First-principles data

Fe4ScSb12 in Im-3, cubic by DFT-r2SCAN => N(E_F) including spin-orbit coupling 0.27 per eV per atom
Ir2Rh4Sc2B in I4/mmm, tetragonal by DFT-r2SCAN => N(E_F) including spin-orbit coupling 0.50 per eV per atom, E_coh (SOC) 6.15 eV per atom
SnIn5Y2 in Pbam, orthorhombic by DFT-r2SCAN => N(E_F) including spin-orbit coupling 0.33 per eV per atom
BiSn2Ti8 in C2/m, monoclinic by DFT-r2SCAN => N(E_F) including spin-orbit coupling 0.69 per eV per atom